Simulation summary

PET-MAD-S 1.6 (machine-learned potential) run on InGa5As6 (P-4m2, No. 115) finished: cell volume per atom = 23.7 Å³ per atom
OFR2 run on CaRh2TlSn (I4mm, No. 107), under an applied pressure of 5 GPa finished: cell volume per atom = 20.6 Å³ per atom
GGA-PBEsol run on RbKS (F-43m, No. 216) finished: cell volume per atom = 35.5 Å³ per atom
r2SCAN+D3(BJ) run on AlInN2 (P-4m2, No. 115) finished: cell volume per atom = 12.7 Å³ per atom
PET-OMat-S (machine-learned potential) run on SrAl2C2 (P-3m1, No. 164), (0001) plane strained biaxially by -1% finished: cell volume per atom = 14.1 Å³ per atom
PET-MAD-S 1.6 (machine-learned potential) run on Cs5ClI4 (Immm) finished: cell volume per atom = 54.9 Å³ per atom
r2SCAN+rVV10 run on Hf2CoCu (Fm-3m, No. 225) finished: cell volume per atom = 15.8 Å³ per atom
PET-OMAD-S (machine-learned potential) run on Ga4Al3As3Sb4 (R3m, No. 160) finished: cell volume per atom = 26.2 Å³ per atom